According to r2SCAN meta-GGA, an O atom (bonded to 2 In and 2 Zn; 3.42 Å from the defect) at interstitial H (charge -1; as a hydroxyl; nearest metals In at 2.6 Å, Zn at 2.7 Å, In at 2.8 Å, Zn at 2.8 Å and Zn at 2.9 Å) in amorphous In-Zn oxide (In:Zn = 1:2) (remark: such values missed their lab check; a learned potential made the glass; metals trap two of the electrons, and in HSE06 such forms are almost never as stable as charge +1; includes a lasting rearrangement of the glass) has a ¹⁷O quadrupole coupling constant (C_Q) of 1.98 MHz and a quadrupole asymmetry parameter η of 0.26.
At the r2SCAN + one-dimensional multiphonon theory with HSE06 coupling level, a substitutional phosphorus impurity at the aluminum site in α-Al2O3 (R-3c, No. 167) (overall spin moment 1 μB when the defect charge is +1, 0 μB when it is 0) (remark: one charge is never the lowest (negative U); other routes probably dominate; such values missed their lab check badly, and real capture can be far faster) shows an electron capture cross-section σ_n at room temperature via direct multiphonon emission, defect charge q = +1 before capture of 1.9e-16 cm².
According to binary-encounter-Bethe (BEB) theory on Hartree-Fock orbitals with an ωB97M-V threshold, gaseous SnHEt2 (name: diethylhydridotin) (remark: not checked against measurements) has a total electron impact ionisation cross-section at 8 eV of 0.149 Å², a total electron impact ionisation cross-section at 10 eV of 0.597 Å², a total electron impact ionisation cross-section at 12 eV of 1.41 Å², a total electron impact ionisation cross-section at 15 eV of 3.01 Å², a total electron impact ionisation cross-section at 20 eV of 6.67 Å² and a total electron impact ionisation cross-section at 30 eV of 11.7 Å².
According to r2SCAN meta-GGA, N on O's site in amorphous In-Ga oxide (In:Ga = 2:1) (charge -1, as a nitride ion, with N bonded to Ga at 1.89 Å, Ga at 1.98 Å, In at 2.08 Å, In at 2.14 Å) (remark: a learned potential made the glass) has a harmonic wavenumber of the highest localised defect vibration (host immobilised) of 708 cm⁻¹ and a net Bader charge of that nitrogen atom of -1.58 e.
At the DFT (PBEsol) level, a P adatom on Cu(111) (remark: the same calculation in r2SCAN+rVV10 missed its lab check on barriers) shows an activation energy for adatom hopping along the easiest direction of 0.073 eV.
According to B2GP-PLYP-D3(BJ)//ωB97X-D3(BJ), dissociative electron ionisation of isolated Te(SH) (products: Te⁺, SH, 2 e⁻) (remark: not checked against measurements) has a thermochemical threshold at 0 K of 11.12 eV.
According to HSE06 hybrid DFT, interstitial H near SiO2 on polar GaN faces (in GaN, 5.0 Å from the Ga-face GaN(0001)/SiO2 interface (no. 1), bonded to 1 N for q = +1 and 3 Ga for q = -1) (remark: one site in one model; shallow levels aren't counted) has an equilibrium trap charge state with the Fermi level at E_v of GaN of 1 e and a thermodynamically stable charge state at E_F = E_CBM in GaN of -1 e.
According to DD-PBE0 on HSE06 geometries, substitutional tin complexed with substitutional zinc in Si-I (charge -1, spin 1/2, about C3v symmetry, nucleus: Si with 4 Si at 2.35 to 2.36 Å, 7.67 Å from the atom with the most spin, mean of 3 alike) has a Voronoi atomic spin population ρ of 0.014 electrons.
According to r2SCAN-D4//ωB97X-D3(BJ), the electron-attachment-induced fragmentation of vapor-phase SiFCl2Br into SiCl2Br⁻ and neutral F (remark: not checked against measurements) has a thermochemical threshold at 0 K of 3.59 eV.
According to B2GP-PLYP-D3(BJ)//ωB97X-D3(BJ), the gas-phase dissociation FeCpH(CO) → FeCpH + CO (remark: not checked against measurements) has a bond dissociation energy at 0 K of 1.07 eV.
According to HSE06 on r2SCAN geometries, an In atom (neighbours O at 2.10, 2.16, 2.18, 2.19 and 2.20 Å; nearest metal Ga at 2.97 Å; 2.5 Å from the defect) at an O vacancy (charge +1; the missing O was bonded to 1 In, 1 Ga and 2 Zn; nearest metals Zn at 2.1 Å, Zn at 2.1 Å, In at 2.5 Å, Ga at 2.9 Å and Ga at 3.2 Å) in amorphous In-Ga-Zn oxide (In:Ga:Zn = 3:1:2) (remark: a learned potential made the glass; it may ionize in a larger cell; this form is never the stable one in HSE06) has a local s spin magnetization inside the PAW sphere of 0.009 electrons, a p component of the local spin magnetization in the PAW sphere of 0.004 electrons and a net spin of d character in the atom's projector augmented-wave sphere of 0.002 electrons.
According to harmonic transition-state theory on rev-vdW-DF2, the reaction Rh(C2H4)(acac)* → Rh(acac)* + C2H4* on Rh(111) (acac: acetylacetonate) (remark: this method missed its lab check on barriers; the saddle has no imaginary mode on a rigid slab) has a log10 k_fwd (s⁻¹) at 200 °C of 10.7, a log10 k_fwd (s⁻¹) at 300 °C of 11.1, a log10 k_fwd (s⁻¹) at 400 °C of 11.5 and a log10 k_b (s⁻¹ per site, unit coverages) at 300 °C of 12.0.
According to r2SCAN+rVV10 on r2SCAN geometries, sp²-bonded amorphous BN with a single Sn interstitial (ground-state site in each structural model, averaged over models) (remark: not checked against measurements; the glass is a bond-switching model; charge or spin leaves the guest in some cells) has a trap level E_t − E_v (2+/+) of 1.13 eV.
At the harmonic transition-state theory on r2SCAN+rVV10//rev-vdW-DF2 level, the reaction cyclo[CH(SiI2)CHCHCHCH]* → (Cp)* + SiI2* on Si-terminated C49-TiSi2(021) (axes a < c < b) (remark: the same calculation in rev-vdW-DF2 missed its lab check on barriers; an adsorbate has partly split) shows a log10 k_b (s⁻¹ per site, unit coverages) at 300 °C of -0.2.
At the BEEF-vdW on rescaled rev-vdW-DF2 geometries level, a substitutional germanium impurity on a host site 0.8 Å below the stepped (10-15) face of ruthenium (remark: the same calculation in rev-vdW-DF2 missed its lab check on pure metals) shows a substitutional energy of Ge at the Ru site (μ_Ge and μ_Ru from the pure solids) of -1.26 eV and an energy change on moving the impurity to this site from an equivalent site 3.9 Å below the surface of -1.43 eV.
According to r2SCAN on r2SCAN+rVV10 geometries, one Kr atom in amorphous SiO2 network (at one supercell's bottleneck, ringed by 9 Si and 9 O atoms and centred 2.18 Å from the nearest atom of the empty host, with a closest Kr–O contact of 2.70 Å) (remark: not checked against measurements; a learned potential made the glass) has an activation energy for permeation, from the gas phase to the top of the easiest path through the glass of 1.92 eV and a diffusion activation energy E_D (maximum along the most favourable pathway through the glass, measured from the most stable site) of 2.04 eV.
According to HSE06 on r2SCAN geometries, a Zn atom (bonded to 3 O; 2.96 Å from the defect) at interstitial H (charge -1; as a hydroxyl; nearest metals Ga at 2.5 Å, In at 2.7 Å, Zn at 3.0 Å, In at 3.4 Å and In at 3.5 Å) in InGaZnO4 (amorphous, quench rate = 270 K/ps) (remark: such values missed their lab check; a learned potential made the glass; it may ionize in a larger cell; metals trap two of the electrons, and in HSE06 such forms are almost never as stable as charge +1) has a nuclear quadrupole coupling constant C_Q of ⁶⁷Zn of 50.2 MHz.
According to harmonic transition-state theory on optB88-vdW//rev-vdW-DF2, CH3CH2CH2CH* → CH3CH2CH2C* + H* on Si-terminated TiSi(210) (b < c < a) (remark: the same calculation in rev-vdW-DF2 missed its lab check on barriers) has a log10 k_fwd (s⁻¹) at 200 °C of 4.3, a log10 k_fwd (s⁻¹) at 300 °C of 5.9, a log10 k_fwd (s⁻¹) at 400 °C of 7.0 and a log10 k_b (s⁻¹ per site, unit coverages) at 300 °C of 8.5.
According to transition-state theory on CCSD(T)//PBE0-D3(BJ), the gas-phase reaction InH2(NHtBu) → InH2(NH2) + Me2C=CH2 (remark: not checked against measurements) has a log10 of the first-order rate coefficient at the high-pressure limit, in s⁻¹, at 200 °C of -17.9, a log10 of the first-order rate coefficient at the high-pressure limit, in s⁻¹, at 300 °C of -12.4 and a log10 of the first-order rate coefficient at the high-pressure limit, in s⁻¹, at 400 °C of -8.5.
At the r2SCAN meta-GGA level, an O atom (bonded to 3 Ga; 2.46 Å from the defect) at interstitial H (charge +1; as a hydroxyl; nearest metals Ga at 2.3 Å, Ga at 2.4 Å, Ga at 2.4 Å, Ga at 2.8 Å and Ga at 3.0 Å) in amorphous form of Ga2O3 (remark: not checked against measurements; a learned potential made the glass; without the cell's charged background, about 0.2 eV higher per unit of positive charge; with the core hole its sign may differ) shows an initial-state ΔBE(O 1s) vs. the O mean in the defect-free film of -0.46 eV and a change in the atom's initial-state O 1s binding energy on introducing the defect of 0.12 eV.
According to HSE06 hybrid DFT, a substitutional nickel impurity at the silicon site in 4H-SiC (4H polytype, charge 0, spin 1, on the hexagonal site of Si, about Cs symmetry, nucleus: Ni with 4 C at 1.95 to 1.97 Å, part of the defect and with the most spin) (remark: transition-metal guests' couplings missed their lab check; much of the isotropic part may be the PAW potential's error; the orbital term is left out, and may be large) has a principal component of A(⁶¹Ni) with the smallest absolute value of 1.58 MHz, an intermediate-magnitude principal value of the ⁶¹Ni hyperfine tensor of 43.4 MHz, a principal component of A(⁶¹Ni) with the largest absolute value of 67.8 MHz and a core-polarisation contribution to a_iso(⁶¹Ni) of 54.6 MHz.
At the r2SCAN+rVV10 level, H2 adsorbed on β-Si3N4(0001) with 6.0 OH and 6.0 NH per nm², carrying the product of O-H* + MoO2(acac)2 → O-MoO2(acac)* + Hacac (1.50 nm² cell) (remark: the slab has a lower form) shows a d_min(H_molecule–O_surface) of 2.70 Å and a net Bader charge on the adsorbed molecule of 0.00 e.
At the RPBE on r2SCAN+rVV10 geometries level, the Ru/o-Hf0.5Zr0.5O2/Ru stack in short circuit ((111)-oriented Pca2_1 film, (0001)-oriented metal) (6 cation planes thick, ordered alloy, hcp Ru strained to fit the film, abrupt single-domain model, polarization counted from cubic fluorite, with Ta in place of all the outermost cations and 1/2 O added for each outermost cation at its top interface, polarized away from the top interface) (remark: the same calculation in HSE06 missed its lab check) shows an n-type Schottky barrier with polarisation pointing away from the interface of 1.06 eV, an n-type SBH (polarization into the interface) of 1.85 eV, a hole SBH at the interface on the tail side of the polarization vector of 3.09 eV and an E_F − E_V at the interface that the polarisation points towards of 2.29 eV.
According to DFT (PBEsol), wurtzite AlN with Zr on 6.25% of the cation sites and compensating vacancies on 2.08% of the cation sites ((0001) film at 0% biaxial strain, one quasi-random Al44Zr3N48 cell) (remark: not checked against measurements) has a static k value perpendicular to the c-axis at fixed strain of 8.88 and a clamped static relative permittivity along the c axis of 12.58.
At the scalar-relativistic r2SCAN level, a single gas-phase pair of neutral Nb and Ag atoms (positive sign corresponds to δ+ on Ag, lowest electronic state obtained) shows an electric dipole moment μ(r = 1.3 Å) of -5.26 D, an electric dipole moment μ(r = 1.4 Å) of -2.26 D, an electric dipole moment μ(r = 1.5 Å) of -2.11 D, an electric dipole moment μ(r = 1.6 Å) of -1.91 D, an electric dipole moment μ(r = 1.8 Å) of -1.75 D and an electric dipole moment μ(r = 2 Å) of -1.59 D.
According to DFT (PBEsol), vacancy-compensated Y-doped Pca2₁ ZrO2, Y on 6.25% of cation sites and vacancies on 1.56% of O sites (epitaxially strained to the (001) plane of the polar phase at +1% biaxial strain, in its own lowest-energy orientation, single Zr30Y2O63 SQS) (remark: not checked against measurements) has an energy above the polar Pca2_1 film of -4.9 meV per formula unit.
At the PBE0-D3(BJ)//ωB97X-D3(BJ) level, the electron-attachment-induced fragmentation of vapor-phase SnCl2(NH2) into SnCl(NH2)⁻ and neutral Cl (remark: not checked against measurements) shows a thermochemical threshold at 0 K of 1.15 eV.
At the HSE06 on r2SCAN geometries level, an O atom (bonded to 1 In and 2 Zn; 2.22 Å from the defect) at interstitial H (charge +1; as a hydroxyl; nearest metals Zn at 2.5 Å, In at 2.5 Å, Zn at 2.8 Å, In at 2.8 Å and Zn at 2.8 Å) in amorphous multicomponent oxide with In, Ga and Zn cations in a mole ratio of 1:3:6 (remark: such values missed their lab check; a learned potential made the glass; the sign means little, as η is near 1) shows a ¹⁷O quadrupole coupling constant (C_Q) of -3.88 MHz.
At the optB88-vdW//r2SCAN+rVV10 level, the reaction Ru(tmm)(CO)3 → Ru(tmm)(CO)2* + CO (Ru(tmm)(CO)3 = tricarbonyl(trimethylenemethane)ruthenium) at a full inhibitor layer of (dimethylamino)trimethylsilane (bound by SiMe3(NMe2) + H* → SiC3H9* + C2H7N; 2.5 per nm²), less one molecule per cell, on amorphous HfO2 with 6.7 OH per nm² (1.19 nm² cell) (remark: not checked against measurements; one patch of a glass that a learned potential made) shows an E(adsorbed products) − E(separated reactants) of 0.34 eV and an energy of the separated products relative to the separated reactants of 0.67 eV.
According to optB88-vdW on rev-vdW-DF2 geometries, an ordered monolayer of the thiol C6H6S (R-SH → RS* + ½ H2, R = phenyl) on adsorbate-free Mo(110) surface (coverage 4.77 molecules nm⁻², 2 per surface cell) (remark: not checked against measurements) has a monolayer formation energy per molecule from the uncoated substrate and the vapor (negative values favorable) of -2.86 eV.
At the r2SCAN with semicore states level, an O atom (bonded to 3 In and 1 Zn at 2.01 to 2.26 Å) in amorphous ternary oxide containing indium and zinc in a mole ratio of 1 to 1 (quenched structure 2, no defects) (remark: such values missed their lab check; a learned potential made the glass) shows a ¹⁷O quadrupole coupling constant (C_Q) of 2.53 MHz.
According to harmonic transition-state theory on rev-vdW-DF2, the reaction Ni(CH3N(CH3)CH2C(CH3)O)(dmap)* → Ni(dmap)* + CH3N(CH3)CH2C(CH3)O* on Al/Ni-terminated NiAl(110) (dmap: 1-dimethylamino-2-propoxide) (remark: this method missed its lab check on barriers; close to its periodic image, so may depend on the cell's size; no saddle was found on the path) has a log10 k_fwd (s⁻¹) at 200 °C of 10.3, a log10 k_fwd (s⁻¹) at 300 °C of 11.0, a log10 k_fwd (s⁻¹) at 400 °C of 11.4 and a log10 k_b (s⁻¹ per site, unit coverages) at 300 °C of 8.4.